Calculated properties

BrF5 [Cmc2_1], under 3 GPa / r2SCAN+D3(BJ) (remark: without LO-TO splitting) / highest-frequency Γ mode without LO–TO splitting: 689 cm^-1
Pd5Mg [Cmmm], under 3 GPa / r²SCAN (remark: without LO-TO splitting) / highest-frequency Γ mode without LO–TO splitting: 269 cm^-1
Heusler Co2FeGe, uniaxially strained by +1.6% along [111], zero transverse strain / GGA-PBEsol (remark: without LO-TO splitting) / highest-frequency Γ mode without LO–TO splitting: 250 cm^-1
Sn7Se5Te2 [R-3m], applied [11-20]–[0001] shear of +4.5% / r²SCAN (remark: without LO-TO splitting) / highest-frequency Γ mode without LO–TO splitting: 156 cm^-1
AuAgCs2Te2 [P-6m2], uniaxial strain ε = +0.5% along [0001] / PET-OMat-S+D3(BJ) (machine-learned potential) (remark: without LO-TO splitting) / highest-frequency Γ mode without LO–TO splitting: 142 cm^-1
SnSr2O2SeS [Cm], (100) in-plane biaxial strain of -1% / r²SCAN (remark: without LO-TO splitting) / highest-frequency Γ mode without LO–TO splitting: 594 cm^-1
InAl7As5Bi3 [R3m], on the lattice of InAl7As5Sb3 / r²SCAN (remark: without LO-TO splitting) / highest-frequency Γ mode without LO–TO splitting: 386 cm^-1
TiMo2Se6 [P3m1], -1.5% biaxial strain in the (0001) plane / r2SCAN+D3(BJ) (remark: without LO-TO splitting) / highest-frequency Γ mode without LO–TO splitting: 357 cm^-1